First-principles data

c-boron nitride, interstitial Fe atom (Fe_i), q = -1, 1 unpaired spin / PBEsol (partly with r2SCAN force constants) + T-matrix (remark: not checked against measurements; the defect's scattering is probably a little low; a charged defect's resonance can depend on the cell's size; leaves out scattering by the defect's spin or reorientation; from a small supercell, whose images affect the defect strongly; sensitive to a small gap between the defect's levels) / lowest resonance frequency in phonon scattering from the phase shifts, including broad resonances: 3.6 THz
diamond cubic Si in Fd-3m, Te on Si's site, charge +1, 1 unpaired electron / HSE06 (partly with r2SCAN force constants) + T-matrix (remark: not checked against measurements; leaves out scattering by the defect's spin or reorientation; from a small supercell, whose images affect the defect strongly) / lowest resonance frequency in phonon scattering from the phase shifts, including broad resonances: 2.4 THz
3C-SiC in F-43m, S on C's site, charge +1, 1 unpaired electron / r2SCAN + T-matrix (remark: not checked against measurements; the defect's scattering is probably a little low; a charged defect's resonance can depend on the cell's size; leaves out scattering by the defect's spin or reorientation; sensitive to a small gap between the defect's levels) / lowest resonance frequency in phonon scattering from the phase shifts, including broad resonances: 7.5 THz
bixbyite In2O3 in Ia-3, Zn on In's site, C2-symmetric In site, neutral, 1 unpaired electron / r2SCAN + T-matrix (remark: not checked against measurements; leaves out scattering by the defect's spin or reorientation; the change in the bonds probably reaches beyond the atoms calculated; sensitive to a small gap between the defect's levels) / lowest resonance frequency in phonon scattering from the phase shifts, including broad resonances: 4.8 THz